{"compound": "BaGa₂PbO₆", "space_group": "R3̄, #148", "method": "N12", "frequency of the lowest Γ-point optical mode (negative values denote imaginary frequencies) [cm^-1]": 71.07}
{"compound": "Pd₆Ga", "space_group": "R3̄, #148", "method": "GGA-PBEsol", "frequency of the lowest Γ-point optical mode (negative values denote imaginary frequencies) [cm^-1]": 12.66}
{"compound": "C10H20MgO12", "space_group": "P-1", "system": "at 1 GPa", "method": "PET-OMat-S+D3(BJ) (machine-learned potential)", "frequency of the lowest Γ-point optical mode (negative values denote imaginary frequencies) [cm^-1]": 66.39}
{"compound": "Mn3Co3Ni2", "space_group": "Immm", "method": "r²SCAN", "remark": "doubtful", "frequency of the lowest Γ-point optical mode (negative values denote imaginary frequencies) [cm^-1]": 67.66}
{"compound": "MgCdZnTe₃", "space_group": "P6₃mc, #186", "method": "MACE-MPA-0 (machine-learned potential)", "frequency of the lowest Γ-point optical mode (negative values denote imaginary frequencies) [cm^-1]": 18.73}
{"compound": "Co₅Si₃", "space_group": "Cmmm, #65", "method": "SevenNet-l3i5 (machine-learned potential)", "frequency of the lowest Γ-point optical mode (negative values denote imaginary frequencies) [cm^-1]": 35.77}
{"compound": "Ti4PbSiC2", "space_group": "P-6m2", "method": "HSE", "frequency of the lowest Γ-point optical mode (negative values denote imaginary frequencies) [cm^-1]": 62.34}
{"compound": "Hf₂Zr₄CoSn₂", "space_group": "Amm2, #38", "method": "GGA-PBEsol", "frequency of the lowest Γ-point optical mode (negative values denote imaginary frequencies) [cm^-1]": 71.09}